Calculated properties

r2SCAN+rVV10 gives RbAsS3 (space group P21, No. 4) a magnitude of CQ(As) of 174 MHz and a highest nuclear quadrupole resonance frequency of arsenic of 88.2 MHz.
r²SCAN predicts that TaVW3 (space group Cmcm) has a ΔHf of -0.07 eV per atom.
r2SCAN+rVV10 gives K3YAs2S8 (space group C2/c, No. 15) a formation energy relative to the convex hull of 0.0 meV per atom, a cohesive energy of 3.78 eV per atom and a D_calc of 2.72 g/cm^3.
r²SCAN gives Np2ClF6 (space group Immm, No. 71) a saturation magnetisation μ_0M_s of 0.58 T and an electron spin polarisation at εF of 100 %.
r2SCAN+rVV10 predicts that RbZnBrCl2 (space group P21/m, No. 11) has an E(VB) − E(VB−1) of 0.00 eV.
r²SCAN gives BaCoPdSb2 (space group P4/nmm, No. 129) a computed E_gap of 0.00 eV.
r2SCAN+rVV10 shifted to the HSE06 gap predicts that FrCrTe2 (space group R3m, No. 160) has a n∞ of 3.06, a high-frequency dielectric constant of 9.34, an index of refraction at 589 nm of 3.20, a long-wavelength refractive-index anisotropy of 0.272, a birefringence at a wavelength of 589 nm of 0.278 and a threshold energy for direct absorption of 1 per micrometer of 1.52 eV.
r²SCAN predicts that Ca2VPt3Si4 (space group P-4m2) has a magnitude of the V spin magnetic moment with spin-orbit coupling of 1.86 Bohr magnetons.